{"formula": "W2MoS3Se3", "sg": "Cm", "case": "-0.75% biaxial strain in the (001) plane", "xc": "optB88-vdW", "ΔE vs. the undeformed cell [meV atom⁻¹]": 1.718, "average in-plane stress (σ_xx + σ_yy)/2 (tensile > 0) [GPa]": -1.856}
{"formula": "Hf₂CN", "sg": "R-3m, No. 166", "case": "+1% biaxial strain in the (0001) plane", "xc": "MACE-MPA-0 (machine-learned potential)", "ΔE vs. the undeformed cell [meV atom⁻¹]": 4.379, "average in-plane stress (σ_xx + σ_yy)/2 (tensile > 0) [GPa]": 5.772}